[RPBE ΔSCF on r²SCAN+rVV10 geometries] clean Al(111), C atom (bonded to 3 H and N; one of 8 alike) of intact adsorbed Zr(NMe2)4, coverage 0.91 per nm² (remark: not checked against measurements): core-level C 1s binding-energy shift (relative to C bonded to 3 H and N in gaseous Zr(NMe2)4, a mean over 8 such atoms, after adding the adsorbate-free surface's work function) = -1.08 eV